Computed values

Within GGA-PBE, ordered PbZr₀.₅Ti₀.₅O₃ (space group P4/mmm, No. 123) (remark: doubtful: it includes the strain energy of another functional's geometry) is found to have a ΔE_f of -2.4 eV/atom.
Within GGA-PBE, CuNiCo (space group P3m1, No. 156) (remark: doubtful: it includes the strain energy of another functional's geometry) is found to have a ΔE_f of 0.1 eV/atom.
Within MACE-MPA-0 (machine-learned potential), spinel copper cobalt sulfide is found to have a ΔE_f of -0.4 eV/atom.
RhNiAl2 (space group P4/mmm) was studied in GGA-PBEsol, where its ΔE_f equals -0.9 eV/atom.
Hf3Zr3CN5 (space group P2/m) was studied in GGA-PBE, where its ΔE_f equals -1.8 eV/atom.
Within SevenNet-0 (machine-learned potential), MnGeN2 (space group P3m1) (remark: not the ground state) is found to have a ΔE_f of 0.0 eV/atom.
Within WC, SnZnSeTe (space group P3m1) is found to have a ΔE_f of -0.2 eV/atom.
BaPSe3 (space group P21/c) was studied in MACE-MPA-0 (machine-learned potential), where its ΔE_f equals -1.0 eV/atom.
AlInCu₃O₆ (space group R3m, No. 160) was studied in SevenNet-l3i5 (machine-learned potential), where its ΔE_f equals -1.2 eV/atom.
Within MACE-MPA-0 (machine-learned potential), MoTiZrSi₆ (space group P2, No. 3) is found to have a ΔE_f of -0.5 eV/atom.
Within PET-OMat-S (machine-learned potential), AgHf₂ (space group I4/mmm, No. 139) is found to have a ΔE_f of -0.1 eV/atom.
HgCaGeSe₃ (space group P-6, No. 174) was studied in GGA-PBE, where its ΔE_f equals -0.6 eV/atom.
Within rSCAN, Fe6Co5Ni (space group Pmmm) (remark: doubtful: it includes the strain energy of another functional's geometry) is found to have a ΔE_f of -0.2 eV/atom.
BiHfBaNaO₆ (space group F-43m, No. 216) was studied in GGA-PBEsol, where its ΔE_f equals -2.3 eV/atom.
MoHfNa₂O₆ (space group R3, No. 146) was studied in GGA-PBE (remark: doubtful: it includes the strain energy of another functional's geometry), where its ΔE_f equals -2.4 eV/atom.
Within GGA-PBEsol, PdAuMn₂ (space group Pmmm, No. 47) (remark: doubtful: it includes the strain energy of another functional's geometry) is found to have a ΔE_f of -0.2 eV/atom.